Computed values

Compound & Symmetry & Case & Theory & Remark & Result \\
\hline
CuAlP2S6 & C2 & - & the RPA on parting layers (on PBEsol's orbitals, with r2SCAN+rVV10's spacing and relaxation) & - & RPA exfoliation energy 15.0 meV Å⁻² \\
(112)-oriented RhCu3 surface & I4/mmm & - & the study of adsorption in HSE06+D4 (starting from r2SCAN's structures) & - & sulfur adsorption energy E_ads at the HSE06-D4 level -1.62 eV \\
ordered Sr0.75Ca0.25HfO3 & Pm & - & r2SCAN+rVV10 & - & shear modulus 98 GPa; elastic modulus 246 GPa \\
Ti2Pd5Ag4Pb & P4/mmm & - & r²SCAN & - & highest magnetic moment on any atom 0.58 μB; saturation magnetization 0.00 T; absolute DOS spin polarization at EF 0.00 %; magnetic energy difference ΔE = E_other − EFM (lowest-energy other order) -6 meV per magnetic atom \\
Nb2ReOs & Fm-3m & - & r²SCAN & - & density 14.50 g/cm^3; energy relative to the most stable decomposition products 19 meV per atom; cohesive energy of the solid 7.42 eV/atom; DOS(EF) 0.73 per eV per atom \\
Tl2Hg3Te4 & C2/c & - & derived from a search for surface states (r2SCAN+rVV10) & - & semilocal Eg(surface)/Eg(bulk) 100 % \\
yttrium hypocarbide electride & R-3m & - & r2SCAN+rVV10 & - & energy per unit area required to peel a layer from the bulk 120.0 meV Å⁻² \\
MnRh4In3 & P4/mmm & (100) surface & r²SCAN & on the MnRh2In side of (100), O next to In, Mn and Rh, H to Mn and Rh & H2O dissociated-state energy with the fragments next to each other (r2SCAN meta-GGA) -1.04 eV \\
Bi8NiSi7O28 & P1 & - & r²SCAN & - & V/N 13.6 Å³/atom \\
Sr2CaO3 & P-3m1 & no spin & r²SCAN & - & enthalpy of formation -3.03 eV/atom \\
(0001)-oriented β-disilver carbonate surface & - & - & r²SCAN & - & specific surface energy 0.26 J m-2 \\
Sc6Ru7Al16 & Fm-3m & (111) surface & r2SCAN+rVV10 & - & specific surface energy 1.98 J m-2 \\